At the transition-state theory on rev-vdW-DF2//r2SCAN+rVV10 level, the reaction O-H* + HfCl4 → O-HfCl3* + HCl at a full inhibitor layer of (dimethylamino)trimethylsilane (bound by SiMe3(NMe2) + H* → SiC3H9* + C2H7N; 3.1 per nm²) on hydroxylated m-HfO2(-111) (2.3 terminal OH/nm², 2.3 bridging OH/nm²) (in-plane cell area 1.31 nm², pressure of the gas 10 Pa) (remark: not checked against measurements; a higher saddle may lie on the way; an unconfirmed saddle; other bonds change too; with estimated vibrations) shows a lg(r_net / s⁻¹) per site, competing pathways excluded, T = 150 °C of -35.4, a lg(r_net / s⁻¹) per site, competing pathways excluded, T = 250 °C of -28.9 and a lg(r_net / s⁻¹) per site, competing pathways excluded, T = 350 °C of -24.5.
At the transition-state theory on ωB97M-V//r2SCAN+rVV10 level, the reaction O-[C3H9Si]* + AlHMe2 → O-AlHMe* + [C3H9Si]Me (AlHMe2 = hydridodimethylaluminium) at a full inhibitor layer of (dimethylamino)trimethylsilane (bound by SiMe3(NMe2) + H* → SiC3H9* + C2H7N; 2.8 per nm²) on a-SiO2 (4.1 OH/nm²) (in-plane cell area 1.45 nm², pressure of the gas 10 Pa) (remark: not checked against measurements; one patch of a glass that a learned potential made; the slab has a lower form; with estimated vibrations) shows a log10(k/s⁻¹) from the adsorbed state at 250 °C of -1.1.